Simulation summary

compound  functional  work of separation [J/m²]  work of adhesion (at most twice the metal's surface energy) [J/m²]  contact angle [degrees]  spacing [Å]
Zn(0001) on HfC(001) (rock salt structure)  r2SCAN+rVV10  1.70  1.15  0  2.52